isolated neutral F–Tl diatomic system, lowest-energy spin-unrestricted solution found
functional: scalar-relativistic r²SCAN
⟨S**2⟩ at r = 0.25 Å: 2.01
⟨S**2⟩ at r = 0.3 Å: 2.01
⟨S**2⟩ at r = 0.35 Å: 2.01
⟨S**2⟩ at r = 0.4 Å: 2.01
⟨S**2⟩ at r = 0.45 Å: 2.01
⟨S**2⟩ at r = 0.5 Å: 2.01

an isolated pair of neutral O and Pt atoms, lowest electronic state found, spin-unrestricted
functional: scalar-relativistic r²SCAN
⟨S**2⟩ at r = 0.5 Å: 2.02
⟨S**2⟩ at r = 0.6 Å: 2.02
⟨S**2⟩ at r = 0.7 Å: 2.02
⟨S**2⟩ at r = 0.8 Å: 2.01
⟨S**2⟩ at r = 0.9 Å: 2.00
⟨S**2⟩ at r = 1 Å: 2.01